Calculated properties

| formula | space group | system | theory | remark | defect formation energy [eV] |
|---|---|---|---|---|---|
| CaAsN | P21/m, #11 | V_As^0 center, 48-atom supercell, elemental reference states | HSE06 | - | 3.30 |
| VCrPd14 | P4/mmm, #123 | Vac_Pd^0 center (site 5 of 5), 32-atom supercell, elemental reference states | PBEsol | doubtful | 1.65 |
| In4GaAl3N8 | Cm | neutral N vacancy (site 6 of 8), 32-atom cell, from the pure elements | rev-vdW-DF2 | doubtful: it includes the strain energy of another functional's geometry | 1.75 |
| Sc2Rh5GaB2 | P4/mbm, #127 | B_Ga^0 center, 40-atom supercell, elemental reference states | GAM | doubtful: it includes the strain energy of another functional's geometry | 2.51 |
| Cd2Hg2SSe3 | R3m | neutral Se vacancy (next to 1 Cd and 3 Hg), 32-atom cell, from the pure elements | HSE06 | doubtful: it includes the strain energy of another functional's geometry | 2.51 |
| TlSnCl3 | R-3, #148 | V_Tl^0 center, 30-atom supercell, elemental reference states | r2SCAN+rVV10 | - | 2.15 |
| Cu7Zn | Fm-3m, #225 | V_Cu^0 center (next to 10 Cu and 2 Zn), 32-atom simulation cell, Cu-rich chemical potentials | PET-OMat-S (machine-learned potential) | - | 1.03 |
| TaV2Mn3 | P4/mmm, #123 | B_i^0 center, 24-atom supercell, elemental reference states | HSE06 | doubtful: it includes the strain energy of another functional's geometry | 2.11 |
| In7Al | Fm-3m, #225 | V_In^0 center (next to 2 Al and 10 In), 32-atom simulation cell, Al-rich chemical potentials | r2SCAN | doubtful | 0.01 |
| SrPtGa | P-6m2, #187 | N_i^0 center, 24-atom supercell, elemental reference states | HSE06 | doubtful: it includes the strain energy of another functional's geometry | -0.27 |
| HfGaS | P4/nmm, #129 | V_Ga^0 center, 24-atom supercell, elemental reference states | r2SCAN+SOC | doubtful: it includes the strain energy of another functional's geometry | 1.47 |
| Zr5N5O2 | C2/m, #12 | V_N^0 center (4-fold site), 36-atom supercell, elemental reference states | MACE-MPA-0 (machine-learned potential) | - | 3.26 |
| Hf3SnN2 | P63/mmc, #194 | V_Hf^0 center (3-fold site), 36-atom supercell, elemental reference states | vdW-DF3-opt2 | doubtful: it includes the strain energy of another functional's geometry | 2.18 |
| CaYAgAl | F-43m, #216 | V_Ag^0 center, 32-atom supercell, elemental reference states | r2SCAN+SOC | doubtful: it includes the strain energy of another functional's geometry | 1.15 |
| Ti2VC | P63/mmc, #194 | neutral vanadium antisite on the titanium site, 32-atom supercell, elemental reference states | r2SCAN | doubtful: the cells may differ in a second way, such as a distortion that only some of them made, so their differences needn't come from the stated change | 0.01 |
| GeBi2Sb2Te7 | P-3m1, #164 | V_Sb^0 center, 36-atom supercell, elemental reference states | HSE06 | doubtful: it includes the strain energy of another functional's geometry | 1.73 |